First-principles data

compound & symmetry & system & functional & result \\
\hline
Ti$_2$HfCN$_2$ & P3m1 & - & vdW-DF2 & density of states N(E) averaged over approximately E$_F$ ± 0.2 eV 0.412 states/eV per atom \\
In$_2$PBi & R3m & - & DFT-LDA & density of states N(E) averaged over approximately E$_F$ ± 0.2 eV 0.172 states/eV per atom; Fermi velocity averaged over the Fermi surface 3.939 10⁵ m/s \\
FeNiCdZn & Pmm2 & -1.2% biaxial strain in the (001) plane & revPBE & density of states N(E) averaged over approximately E$_F$ ± 0.2 eV 0.598 states/eV per atom; Fermi velocity averaged over the Fermi surface 3.553 10⁵ m/s; degree of spin polarisation around E$_F$ -48.25 %; maximum local spin moment 2.707 Bohr magnetons \\
SnSi2 & P-3m1 & on the lattice of GeSi2 & DFT-LDA & density of states N(E) averaged over approximately E$_F$ ± 0.2 eV 0.238 states/eV per atom \\